DFT results

1. alpha-AlF3(11-20), reaction Al(PMe3)* + PMe3(g) → Al(PMe3)2* at a top Al atom (originally bonded to 5 F), 1.39 nm² cell: RPBE//r2SCAN+rVV10 (remark: not checked against measurements; a state may be metastable) reaction energy of the ligand's uptake 1.76 eV